Computed values

Task: estimate the DFT (PBEsol) result for LiTiPtGa (F-43m).
Answer: photon energy at which the absorption coefficient reaches 10 μm⁻¹ 1.592 eV, reflectivity at 589 nm 67.26 %, refractive index at a wavelength of 589 nm 4.353, optical extinction coefficient at a wavelength of 589 nm 4.953, refractive index at a wavelength of 193 nm 1.032 and optical extinction coefficient at a wavelength of 193 nm 2.505